{"formula": "NaCa2PbCl8", "sg": "P2/m", "xc": "HSE06", "theoretical smallest direct band-gap energy Eg,dir [eV]": 0.89, "theoretical band gap with SOC [eV]": 0.84}
{"formula": "VFeCoGe", "sg": "F-43m", "xc": "r2SCAN", "colour parameter L*": 84, "CIE 1976 a* coordinate": -2, "b*": 2, "C*": 3}